Calculated properties

According to r2SCAN+rVV10, the (01-11) surface plane of Ho2O2Se (P-3m1, No. 164) has an E_surf of 0.93 J/m2.
According to r²SCAN, Co3Fe13 (Pm-3m, No. 221) has a G-modulus of 90 GPa and a Young modulus of 233 GPa.
At the HSE level, Sn3Bi2Se6 (R-3m, No. 166) shows a computed electronic band gap of 0.43 eV.
According to r2SCAN+U, CuZn2(AsO4)2 (P-1) has a thermal-conductivity-weighted median phonon mean free path Λ_50 at room temperature (Boltzmann transport, r2SCAN with Hubbard U) of 34.5 nm, a r2SCAN+U BTE 4ph share of heat-carrying phonon scattering at room temperature of 8.0 % and a proportion of r2SCAN+U κ_lat remaining with grain-boundary scattering in 50 nm grains at room temperature of 58.1 %.